{"formula": "beta-CdP2", "xc": "r²SCAN", "static dielectric constant": 11}